First-principles data

SrLa2SnO6 in #146 by DFT (PBEsol) → volume 15.6 Å³ per atom
Ti2CoMg in #216 by PET-OMat-S (machine-learned potential) → volume 15.3 Å³ per atom
Na2CuSnCl6 in #146, under 0.5 GPa pressure by DFT (r2SCAN) → volume 23.4 Å³ per atom
Mg6SnO8 in #225 by DFT (r2SCAN) (remark: doubtful: the pseudopotential, basis or grid may have caused an error) → electron effective mass 0.36 electron masses
CaTi2O4-type triiron tetraoxide, under 5 GPa pressure by DFT (PBEsol) (remark: not the ground state) → density of states within about 0.4 eV of the Fermi level 0.904 states/eV per atom, spin polarisation near the Fermi level -52.08 %, largest spin moment on one atom 3.254 μB; vs experimental value: Fe3O4 (Fd-3m) at ambient pressure: ordered moment 4 μB (powder, for Fe, 298 K, A (tetrahedral) site, room temperature uncertain)
In2Al4As5Sb in #156, lattice parameters set to In2Al4P5Sb values by hybrid DFT (HSE06) → computed band gap 1.21 eV
Ti5Ni3 in #229 by vdW-DF (remark: doubtful: it includes the strain energy of another functional's geometry) → formation energy -0.21 eV per atom
HgZn3S2Te2 in R3m by DFT (PBEsol) → formation energy -0.42 eV per atom
BaLaS2Br in P4/nmm by PET-MAD-S 1.6 (machine-learned potential) → lowest optical phonon at the zone centre (negative if imaginary) 33.52 cm⁻¹
dialuminum trisulfide (Al2S3) in #44 by GLLB-SC → electron effective mass 0.44 electron masses
ordered Ge0.5Si0.5O2 in #9 by rigid-ion Morse (force field) (remark: doubtful: it relaxed to a cell whose proportions differ from the given one's by over 8%) → volume 20.6 Å³ per atom
WTiO4 in #109, +2.4% biaxial strain in (001), no Poisson relaxation by PBEsol+DMFT → largest lasting moment of a d shell in the paramagnet 0.101 μB, largest instantaneous moment of a d shell 1.220 μB, mass enhancement of the quasiparticles 1.056
C6Cl4S6Fe2 in #12, under 2 GPa pressure by hybrid DFT (HSE06) → computed smallest direct gap 3.026 eV
VPtSe2Te2, sheet, on the lattice of TaPtSe2Te2 by optB86b-vdW → magnetic moment 0.15 μB per atom
BePb2SnTe4 in #10 by DFT (r2SCAN) → mean distance from the Be site to its 6 nearest neighbours 2.886 Å
C4H3P3 in Pc by SCAN+rVV10 → computed band gap 2.15 eV
ThZrTiO6 in #8 by r2SCAN+rVV10 (remark: doubtful) → electron effective mass 3.75 electron masses
ordered Sn0.5Ge0.5S2 in #112, lattice parameters set to SnGeSe4 values by hybrid DFT (HSE06) → computed band gap 2.26 eV
Hf3Rh in Pm-3n by MS-B86bl → formation energy -0.35 eV per atom
ordered Ta0.5Nb0.5I3Br in #5, +0.75% [010] uniaxial strain by DFT-LDA (remark: doubtful: the gap is so narrow that the bands may be inverted) → electron effective mass 1.53 electron masses
U2Ni3Al in P63/mmc, +2.4% uniaxial strain along [11-20] by SevenNet-0 (machine-learned potential) → energy relative to the unstrained cell -12.62 meV/atom, uniaxial stress, positive in tension -2.957 GPa
C5H8F4N2O in #15, biaxial ε∥ = +1.5%, (001) plane by PBEsol+D3 → computed smallest direct gap 4.270 eV
Ta2W4C3N3 in #156 by DFT (PBEsol) → bulk modulus 381 GPa
Cs3TaSe3Te in #36 by SCAN (remark: doubtful: it includes the strain energy of another functional's geometry) → formation energy -1.24 eV per atom